Computed values

HSE predicts that Cs2GaVBr6 [Fm-3m] has a computed bandgap energy of 1.71 eV. HSE gives La2NiCoO6 [R-3] a computed bandgap energy of 1.26 eV.